First-principles data

1. ZnPtHf (Cmcm): GGA-PBEsol (remark: without LO-TO splitting) maximum zone-center phonon frequency (no LO-TO splitting) 223 cm⁻¹